- SiSe2 (I-42d), +2.4% biaxial strain in the (001) plane: WC E_strain 1.281 meV atom⁻¹, mean in-plane stress (negative in compression) 0.426 GPa
- cubic W4TiSc (F-43m): HSE06 density of states N(E) averaged over approximately E_F ± 0.2 eV 0.640 states/eV per atom
- B7N4P3 (I-4m2): PBEsol (remark: doubtful) harmonic mean of the directional hole effective masses 0.313 m_0
- Na2YBiO4 (P2/m): HSE06 ΔH_f -2.05 eV atom⁻¹
- rhombohedral Ti3WZr2 (R-3m): HSE06 calculated band gap 0.00 eV
- orthorhombic ZnCa2Te2S (Immm): r2SCAN harmonic mean of the directional hole effective masses 0.474 m_0
- Mg2Hg2SeTe3 (P-4m2): r2SCANh calculated band gap 1.37 eV
- rhombohedral LaAgO2 (R-3m): PBEsol min. optical phonon freq. at Γ (imag. as negative) 86.56 1/cm, mean high-frequency relative permittivity 4.952, direction-averaged n(0) 2.225, extraordinary minus ordinary refractive index -0.072
- tetragonal VGaO4 (I-4): LDA ΔH_f -2.36 eV atom⁻¹
- orthorhombic Al2NP (Pmn2_1): rMS-RPBEl (remark: doubtful) harmonic mean of the directional hole effective masses 0.402 m_0
- rhombohedral ZnLuPO (R-3m), uniaxially strained by -2.4% along [1-100]: PBEsol (remark: without LO-TO splitting) ω_max(Γ) 478 1/cm
- scheelite ZrGeO4: HSE06 calculated direct gap E_g,dir 5.951 eV